Q: What does r2SCAN give for LaAgCdP₂ (P3m1)?
A: The net moment is 0.00 μB per atom.

Q: What does r2SCAN give for Li₃LaSb₂ (P-3m1)?
A: The net moment is 0.00 μB per atom.

Q: What does r2SCAN+rVV10 give for K₄BeSb₂ (R-3m)?
A: The net moment is 0.00 μB per atom.

Task: estimate the r2SCAN result for NaAgCdS2 (P3m1).
Answer: net moment 0.00 μB per atom

Q: What does r2SCAN+D4 give for yttrium oxide bromide (P4/nmm)?
A: The net moment is 0.00 μB per atom.

Task: estimate the r2SCAN result for hafnium indium carbide MAX phase.
Answer: net moment 0.00 μB per atom

Task: estimate the r2SCAN+rVV10 result for Tl₂HgGeTe₄ (I-42m).
Answer: net moment 0.00 μB per atom

Task: estimate the r2SCAN result for rubidium hexafluorostannate(IV) (P-3m1).
Answer: net moment 0.00 μB per atom

Task: estimate the r2SCAN result for BaPtIn3 (I4mm).
Answer: net moment 0.00 μB per atom

Q: What does r2SCAN give for LiSiB (F-43m)?
A: The net moment is 0.00 μB per atom.

Q: What does r2SCAN give for sodium indate (R-3m)?
A: The net moment is 0.00 μB per atom.

Q: What does r2SCAN give for ScPt₂Si (Cmcm)?
A: The net moment is 0.00 μB per atom.

Task: estimate the r2SCAN result for LiBeAs (P4/nmm).
Answer: net moment 0.00 μB per atom

Task: estimate the r2SCAN+rVV10 result for Sr₂SbI (R-3m).
Answer: net moment 0.00 μB per atom

Task: estimate the PBEsol result for lithium hexafluorotantalate (Fm-3m).
Answer: net moment 0.00 μB per atom

Task: estimate the r2SCAN result for Sr₂ScSbO₆ (Fm-3m).
Answer: net moment 0.00 μB per atom

Q: What does r2SCAN give for aluminium?
A: The net moment is 0.00 μB per atom.

Task: estimate the r2SCAN result for löllingite (iron diarsenide).
Answer: net moment 0.00 μB per atom

Q: What does HSE06 give for Cs₂PbO₃ (Cmcm)?
A: The net moment is 0.00 μB per atom.

Task: estimate the r2SCAN result for zirconium tin carbide MAX phase.
Answer: net moment 0.00 μB per atom

Q: What does r2SCAN give for LiGaGe-type lithium zinc antimonide?
A: The net moment is 0.00 μB per atom.

Task: estimate the r2SCAN+D4 result for alpha-hafnium nitride bromide.
Answer: net moment 0.00 μB per atom

Q: What does r2SCAN give for Au₂TiAl (Fm-3m)?
A: The net moment is 0.00 μB per atom.

Q: What does r2SCAN+rVV10 give for RbLuTe₂ (R-3m)?
A: The net moment is 0.00 μB per atom.

Q: What does PBEsol give for zinc hexafluorostannate (Fm-3m)?
A: The net moment is 0.00 μB per atom.

Q: What does r2SCAN+rVV10 give for Tl₂HgSiSe₄ (I-42m)?
A: The net moment is 0.00 μB per atom.

Q: What does r2SCAN+D4 give for scandium oxide bromide (P4/nmm)?
A: The net moment is 0.00 μB per atom.

Q: What does PBEsol give for magnesium hexafluorostannate (Fm-3m)?
A: The net moment is 0.00 μB per atom.

Task: estimate the r2SCAN result for ZrBeB (P-6m2).
Answer: net moment 0.00 μB per atom

Q: What does r2SCAN give for AgMg₂InS₄ (Pmn2₁)?
A: The net moment is 0.00 μB per atom.

Q: What does r2SCAN+rVV10 give for Hg₃BeTe₄ (P-43m)?
A: The net moment is 0.00 μB per atom.

Q: What does r2SCAN+rVV10 give for potassium germanium fluoride (P-3m1)?
A: The net moment is 0.00 μB per atom.